{"formula": "monoclinic CuIn23Sb8S48", "sg": "Pm, monoclinic", "xc": "HSEsol", "net magnetic moment μ [μB per atom]": 0.00}